Hg$_2$CdMgSe$_4$ [P$\bar{1}$], (010) biaxial strain, ε = +1.2%
functional: LC-ωPBE
calculated smallest valence-to-conduction band gap at the same k-point: 6.652 eV

In$_2$AgAu$_8$ [C2/m]
functional: r2SCAN meta-GGA
electronic density of states near the Fermi level (within about 0.4 eV): 0.280 states/eV per atom